Computed values

NbRhS4 (Pmn21) by HSE06 => computed VBM–CBM gap 0.8 eV
tetragonal Co5Ga4Mg (P4/mmm, no. 123) by r2SCAN => first-neighbor distance r(Co–Ga) 2.43 Å, first-neighbor distance r(Mg–Co) 2.63 Å
monoclinic cobalt niobate (C2/m, no. 12) by r²SCAN+U => E_above_hull 51 meV atom⁻¹, ρ 5.46 g cm⁻³ [experiment: CoNb2O6 (Pbcn): density = 5.56 g/cm³]
monoclinic CsGaO8Se2 (C2/m, no. 12) by r2SCAN => ΔH_f -1.2 eV per atom
C10H9NO3 (P-1) by r²SCAN+rVV10 => average volume of carbon atoms by Bader partitioning 9.1 Å^3, average volume of hydrogen atoms by Bader partitioning 5.7 Å^3, average volume of oxygen atoms by Bader partitioning 16.7 Å^3, average volume of nitrogen atoms by Bader partitioning 13.4 Å^3
monoclinic CuPdSb4 (P2_1/c, no. 14) by r2SCAN => Fermi-level DOS projected onto Pd 4d orbitals (per eV per Pd atom) 0.20, Fermi-level DOS projected onto Cu 3d orbitals (per eV per Cu atom) 0.17, Fermi-level DOS projected onto Sb 5s orbitals (per eV per Sb atom) 0.061, Fermi-level DOS projected onto Sb 5p orbitals (per eV per Sb atom) 0.52
Zr2RuPtSb2 (I-42d) by r²SCAN shifted to the HSE06 gap => long-wavelength index of refraction 3.89, optical dielectric constant 15.2, n at 589 nm 4.96, optical anisotropy Δn in the long-wavelength limit 0.001, birefringence at 589 nm 0.017, direct absorption onset at α = 1 μm⁻¹ 2.16 eV
tetragonal Co2GeLaP (I4mm, no. 107) by r2SCAN => ε_2 at 3 eV excluding the intraband (Drude) term 11, ε_2 at 5 eV excluding the intraband (Drude) term 9.0